First-principles data

- ordered Ga$_{0.2}$Al$_{0.8}$P$_{0.2}$As$_{0.8}$ (space group R3m), neutral vacant arsenic site (site 2 of 4), vs. pure elements, 40 atoms/cell: DFT (PBE) (remark: doubtful) formation enthalpy 3.02 eV
- PdS2, neutral S vacancy in a sheet, 24-atom cell, S-rich: DFT (PBEsol) formation enthalpy 2.32 eV
- copper diphosphide (CuP$_{2}$) (space group P2$_{1}$/c), neutral vacant phosphorus site (5-fold site), in the phosphorus-rich limit, using a cell of 24 atoms: r2SCAN meta-GGA formation enthalpy 2.32 eV
- Ga$_{6}$P$_{3}$Sb$_{2}$As (space group P1), neutral phosphorus antisite on the gallium site (site 2 of 3), vs. pure elements, 48 atoms/cell: DFT (PBE) (remark: doubtful: it relaxed to a cell whose proportions differ from the given one's by over 8%) formation enthalpy 1.90 eV